DFT results

Within r²SCAN, the (110) surface of HfZr3N4 (space group Pm-3m) (ending in half a plane of Zr2N2 over HfZrN2) is found to have a surface energy of 2.26 J/m².
The (001) facet of BaSrTa2O7 (space group Immm) (terminated by Ba over 2 O) was studied in r²SCAN, where its surface energy equals 0.68 J/m².